First-principles data

Q: What does r2SCAN+rVV10 give for Ba1 Pt1 Sr2 in Cmcm, No. 63?
A: The mean Bader basin volume (Ba) is 40.7 Å³, the mean Bader basin volume (Sr) is 34.3 Å³ and the mean Bader basin volume (Pt) is 48.6 Å³.

Q: What does DFT (r2SCAN) give for Ir2 Mo1 Rh1 in Ama2, No. 40?
A: The reflectance (450 nm) is 66 %, the reflectance (550 nm) is 64 %, the reflectance (633 nm) is 63 % and the reflectance (650 nm) is 63 %.